hexagonal HgKSb [P63/mmc, no. 194] by r2SCAN meta-GGA -> elastic shear modulus 15 GPa, E-modulus 37 GPa
tetragonal Ta4Ba3O12 [P4/mmm, no. 123] by r2SCAN meta-GGA -> elastic shear modulus 111 GPa, E-modulus 281 GPa
rhombohedral In2Ti2N [R-3m, no. 166] by r2SCAN meta-GGA -> elastic shear modulus 57 GPa, E-modulus 145 GPa
orthorhombic Yb3B5O12 [Pmna, no. 53] by r2SCAN meta-GGA -> elastic shear modulus 119 GPa, E-modulus 298 GPa